PBEsol+DMFT gives a neutral Ni vacancy in TaCo2Ni (P4/mmm) (32-atom cell) a largest lasting moment of a d shell in the paramagnet of 0.269 μB and a largest instantaneous moment of a d shell of 1.439 μB.
PBEsol+DMFT gives La6Ni4N6Sb3P (Amm2, No. 38) a largest lasting moment of a d shell in the paramagnet of 0.019 μB, a largest instantaneous moment of a d shell of 0.685 μB and a mass enhancement of the quasiparticles of 1.013.
PBEsol+DMFT predicts that the point defect O_N (site 1 of 5) in ordered Hf0.75Ti0.25N (C2/m, No. 12) (substituted fraction x = 1/24) has a largest lasting moment of a d shell in the paramagnet of 0.213 μB and a largest instantaneous moment of a d shell of 1.480 μB.
PBEsol+DMFT predicts that CaMn4Al8 intermetallic (I4/mmm, No. 139) (remark: not the ground state) has a largest lasting moment of a d shell in the paramagnet of 1.214 μB and a largest instantaneous moment of a d shell of 2.274 μB.
PBEsol+DMFT predicts that zirconium cobalt phosphide (ZrCo4P2) (P42/mnm, No. 136) has a largest lasting moment of a d shell in the paramagnet of 0.239 μB and a largest instantaneous moment of a d shell of 1.415 μB.
PBEsol+DMFT gives LiTaCoAl intermetallic (F-43m, No. 216) a largest lasting moment of a d shell in the paramagnet of 0.000 μB and a largest instantaneous moment of a d shell of 1.327 μB.
PBEsol+DMFT predicts that palladium (Pd) (Fm-3m, No. 225) has a largest lasting moment of a d shell in the paramagnet of 0.134 μB and a largest instantaneous moment of a d shell of 0.734 μB.
PBEsol+DMFT predicts that the point defect Ni_Co in Fe2Co intermetallic (P-6m2, No. 187) (dopant: Ni, 25%) has a largest lasting moment of a d shell in the paramagnet of 1.282 μB and a largest instantaneous moment of a d shell of 2.167 μB.
PBEsol+DMFT gives strontium nickel platinum oxide (Sr3NiPtO6) (R-3c, No. 167) a largest lasting moment of a d shell in the paramagnet of 1.911 μB and a largest instantaneous moment of a d shell of 1.938 μB.
PBEsol+DMFT predicts that iron palladium boride (Fe15PdB8) (Imm2, No. 44) has a largest lasting moment of a d shell in the paramagnet of 1.408 μB and a largest instantaneous moment of a d shell of 2.160 μB.
PBEsol+DMFT gives Cu2Cr3SbS8 (R-3m, No. 166) a largest lasting moment of a d shell in the paramagnet of 2.972 μB and a largest instantaneous moment of a d shell of 3.227 μB.
PBEsol+DMFT gives NbPtAu (Cmcm) a largest lasting moment of a d shell in the paramagnet of 0.112 μB, a largest instantaneous moment of a d shell of 1.738 μB and a mass enhancement of the quasiparticles of 1.073.
PBEsol+DMFT predicts that perovskite InCrO3 (001) (film 5.2 angstroms in thickness) (remark: not the ground state) has a largest lasting moment of a d shell in the paramagnet of 2.881 μB and a largest instantaneous moment of a d shell of 3.024 μB.
PBEsol+DMFT predicts that a (10-10) slab of nickel zinc germanide (Ni6Zn2Ge) (P-62m, No. 189) (film 11.7 angstroms in thickness) has a largest lasting moment of a d shell in the paramagnet of 0.278 μB, a largest instantaneous moment of a d shell of 1.000 μB and a mass enhancement of the quasiparticles of 1.707.
PBEsol+DMFT gives NbMnRuIr intermetallic (F-43m, No. 216) a largest lasting moment of a d shell in the paramagnet of 3.898 μB and a largest instantaneous moment of a d shell of 4.006 μB.
PBEsol+DMFT gives a neutral Pt vacancy (site 4 of 4) in Mn2Pt9Sn (P4/mmm) (24-atom cell) a largest lasting moment of a d shell in the paramagnet of 3.995 μB and a largest instantaneous moment of a d shell of 4.092 μB.